{"compound": "LuYO3", "space_group": "#156", "method": "GGA-PBEsol", "energy of formation [eV per atom]": -3.6}
{"compound": "Al2Ni", "space_group": "#164", "method": "rVV10", "energy of formation [eV per atom]": -0.3}
{"compound": "Mo2TiSi6", "space_group": "#21", "method": "SCAN", "remark": "doubtful: it includes the strain energy of another functional's geometry", "energy of formation [eV per atom]": -0.5}
{"compound": "Ge2SnSe2Te", "space_group": "I4/mmm", "method": "MACE-MPA-0 (machine-learned potential)", "energy of formation [eV per atom]": -0.2}
{"compound": "ordered Cd0.25Hg0.25Zn0.5Se", "space_group": "#156", "method": "GGA-PBEsol", "energy of formation [eV per atom]": -0.5}
{"compound": "Ba2SbNbTe6", "space_group": "#164", "method": "r2SCAN meta-GGA", "remark": "doubtful: it includes the strain energy of another functional's geometry", "energy of formation [eV per atom]": -0.8}
{"compound": "TaBiSn2O6", "space_group": "#38", "method": "DFT-LDA", "remark": "doubtful: it includes the strain energy of another functional's geometry", "energy of formation [eV per atom]": -1.9}
{"compound": "Ru4GdSb12", "space_group": "#204", "method": "PBE+U", "energy of formation [eV per atom]": -0.3}
{"compound": "LiCaZn2", "space_group": "F-43m", "method": "RPBE", "energy of formation [eV per atom]": -0.1}
{"compound": "Fe2Ba2OS2F2", "space_group": "#139", "method": "GGA-PBE", "remark": "doubtful: it includes the strain energy of another functional's geometry", "energy of formation [eV per atom]": -2.0}
{"compound": "ordered CuCl0.75Br0.25", "space_group": "#123", "method": "SevenNet-0 (machine-learned potential)", "energy of formation [eV per atom]": 0.0}
{"compound": "Al2InYO6", "space_group": "#155", "method": "GGA-PBEsol", "energy of formation [eV per atom]": -2.9}